{"compound": "a-InGaZnO4 at a low density of 4.75 g/cm³", "system": "Zn atom (bonded to 4 O; 3.89 Å from the defect) at interstitial H (charge +1; as a hydroxyl; nearest metals Zn at 2.4 Å, Ga at 2.5 Å, Ga at 2.6 Å, In at 2.8 Å and In at 3.0 Å)", "method": "HSE06 on r2SCAN geometries", "remark": "such values missed their lab check; a learned potential made the glass; includes a lasting rearrangement of the glass", "quadrupole coupling C_Q of ⁶⁷Zn [MHz]": -27.6}